Computed values

HgINa₂S (P4/mmm) | WC | isotropic shear modulus μ (Hill approximation) 9.21 GPa | Hill-averaged Young's modulus 24.40 GPa
PtPdGeSi (P21/m), (001) surface, 6.1 Å film | r2SCAN | workfunction 4.56 eV
LiInBr2I2 (P2/m), sheet, 2 layers | PBE+D3(BJ) | mean NN distance 2.770 Å | thickness between the outermost atoms 10.25 Å | mean interlayer d-spacing 6.629 Å
HNaS (P2₁/m) | r2SCAN | average volume per atom 16.8 Å³/atom